{"formula": "scandium phosphate", "sg": "Cmmm", "xc": "AK13", "hole effective mass m_h* harmonically averaged over directions [mₑ]": 2.368}
{"formula": "SrPd₂In", "sg": "R3̄m", "xc": "DFT-LDA", "volume per atom [Å³/atom]": 22.3}
{"formula": "Ti₄CoIrAl₄", "sg": "P1̄", "xc": "optB86b-vdW", "magnetic moment per atom [μB/atom]": 0.07}
{"formula": "GdCuO₂", "sg": "R3̄m", "xc": "DFT (PBEsol)", "maximum atom-resolved spin moment [μ_B]": 6.843}
{"formula": "Hf2InN", "sg": "P63/mmc", "case": "+3% biaxial strain in the (11-20) plane", "observed": "unstrained Hf2InN (Cr2AlC type, P63/mmc): c = 14.74 Å", "xc": "DFT (r2SCAN)", "length of lattice vector a [Å]": 3.295, "c lattice constant [Å]": 15.22, "density [g/cm3]": 11.55, "average distance from each atom to its closest neighbor [Å]": 2.474, "min. Hf–1NN distance [Å]": 2.247, "distance from Hf to its farthest first-shell neighbor [Å]": 2.311}
{"formula": "SnSi₇", "sg": "P4̄m2", "case": "+0.5% (001) biaxial strain", "xc": "hybrid DFT (HSE06)", "calculated E_g [eV]": 0.85}
{"formula": "Na2In3Br2Cl3", "sg": "Cm", "xc": "r2SCANh+SOC", "remark": "doubtful: it includes the strain energy of another functional's geometry", "energy of mixing ΔE_mix (reference states: Na₂In₃Br₅ and Na₂In₃Cl₅, both in space group C2/m) [meV atom⁻¹]": 0.794}
{"formula": "WPd₃", "sg": "P6₃/mmc", "xc": "PET-OMat-S (machine-learned potential)", "remark": "without LO-TO splitting", "top zone-centre optical mode [1/cm]": 223}
{"formula": "TaMo2CrO6", "sg": "R3", "xc": "DFT (PBEsol)", "remark": "doubtful", "calculated E_g [eV]": 0.00}
{"formula": "Y₂Tl₂SSe₃", "sg": "P3m1", "xc": "PET-OMAD-S (machine-learned potential)", "formation energy from the elements [eV per atom]": -1.41}
{"formula": "Hf₃ZrS₅Te₃", "sg": "P3m1", "xc": "HSE06+D3(BJ)", "calculated E_g [eV]": 0.00}
{"formula": "TiNi2Si2", "sg": "P4/mbm", "xc": "DFT (PBEsol)", "formation energy from the elements [eV per atom]": -0.60}
{"formula": "RbCeS₂", "sg": "R3̄m", "case": "under uniaxial strain of +2.4% in the [11̄00] direction", "xc": "DFT (r2SCAN)", "remark": "without LO-TO splitting", "top zone-centre optical mode [1/cm]": 242}
{"formula": "Al₆P₃AsSb₂", "sg": "P3m1", "case": "under uniaxial strain of -0.5% in the [0001] direction", "xc": "DFT (r2SCAN)", "strain energy per atom [meV atom⁻¹]": 0.265, "uniaxial stress σ (positive in tension) [GPa]": -0.724}
{"formula": "SrTiF₅", "sg": "C2/c", "xc": "r2SCAN+D3(BJ)", "magnetic moment per atom [μB/atom]": 0.14}
{"formula": "PbZnSSe", "sg": "P6₃mc", "xc": "r2SCAN+rVV10", "electron effective mass [mₑ]": 0.31}